DFT results

## skutterudite EuRu$_4$Sb$_{12}$
r2SCAN meta-GGA results
heat of formation: -0.36 eV atom⁻¹